Formula; System; Functional; Remark; Result
(101) face of alpha-cristobalite SiO2 carrying 4.9 hydroxyls per square nanometre as single silanols; "Si atom (in C4H12NSi; bonded to 2 H and N, and to O of the surface) of the adsorbed product of the step O-H* + SiH2(NEt2)2 → O-SiH2(NEt2)* + HNEt2, θ = 0.61 nm⁻²"; PBEsol ΔSCF on r2SCAN+rVV10 geometries; "not checked against measurements; the product may have lower forms"; core-level Si 2p3/2 binding-energy shift (relative to Si bonded to 2 H and 2 N in gaseous SiH2(NEt2)2) 1.25 eV
bare monoclinic HfO2(-111); "Si atom (bonded to N and 3 C; one of 2 alike) of intact adsorbed SiMe3(NHSiMe3), coverage 0.76 per nm²"; r2SCAN ΔSCF on r2SCAN+rVV10 geometries; "not checked against measurements; at best metastable, as a reacted form is lower"; "core-level Si 2p3/2 binding-energy shift (relative to Si bonded to N and 3 C in gaseous SiMe3(NHSiMe3)) 0.49 eV; initial-state part of the Si 2p3/2 shift (relative to Si bonded to N and 3 C in gaseous SiMe3(NHSiMe3)) 1.55 eV; final-state (screening) part of the Si 2p3/2 shift (relative to Si bonded to N and 3 C in gaseous SiMe3(NHSiMe3)) -1.06 eV"
clean (100) surface of silicon with p(2×2) ordering of buckled dimers; Si atom (bonded to 2 F, and to 2 Si of the surface) of intact adsorbed SiF2, θ = 0.85 nm⁻²; r2SCAN ΔSCF on r2SCAN+rVV10 geometries; not checked against measurements; "Si 2p3/2 binding energy shift relative to Si bonded to 2 F in gas-phase SiF2 -3.64 eV; Si 2p3/2 BE shift, initial-state part (reference: Si bonded to 2 F in gas-phase SiF2) 0.26 eV; final-state contribution to the Si 2p3/2 core-level shift relative to Si bonded to 2 F in gas-phase SiF2 -3.90 eV"
amorphous Al2O3 with 7.2 OH per nm²; "Si atom (in CH3Cl2Si; bonded to C and 2 Cl, and to O of the surface) of reacted SiMeCl3 (split into CH3Cl2Si (on O) and Cl (with no bond to the surface)), coverage 0.90 per nm²"; HSE06 ΔSCF on r2SCAN+rVV10 geometries; "not checked against measurements; one small patch, and a learned potential made the glass; the surface is metastable, as it has a lower form; other products may be lower"; core-level Si 2p3/2 binding-energy shift (relative to Si bonded to C and 3 Cl in gaseous SiMeCl3) -1.54 eV
adsorbate-free Ru (0001) facet; "Si atom (bonded to 3 Cl and Si; one of 2 alike) of intact adsorbed Si2Cl6, θ = 0.99 nm⁻²"; PBEsol ΔSCF on r2SCAN+rVV10 geometries; "not checked against measurements; at best metastable, as a reacted form is lower"; EB(Si 2p3/2) + Φ(adsorbate-free surface) − EB(Si 2p3/2, Si bonded to 3 Cl and Si in Si2Cl6 gas) -1.24 eV